DFT results

ordered W0.8Mo0.2(010) surface in Fmmm, No. 69, 9.0-Å-thick slab by DFT (PBE) (remark: doubtful) -> density of electronic states g(E) within roughly 0.2 eV on either side of the Fermi level 0.814 states/eV per atom